When the (01-11) surface of K2IrF6 (P-3m1) (ending in 2 F over F, from the bulk band edges) is calculated with hybrid DFT (HSE06), the VBM depth below vacuum is 7.69 eV.